* monoclinic AlLaSe$_{2}$ [P2$_{1}$]: r2SCAN average distance from the Al site to its 7 nearest neighbors 3.017 Å